DFT results

ordered Hf$_{0.5}$Zr$_{0.5}$OSe (space group Pmm2); DFT-PBEsol; hole mass (harmonic mean over directions) 0.432 m_e; shear modulus (Hill average) 53.80 GPa; Young's modulus (Hill average) 136.8 GPa; Poisson's ratio (Hill average) 0.272; longitudinal speed of sound in a polycrystal 5.140 km/s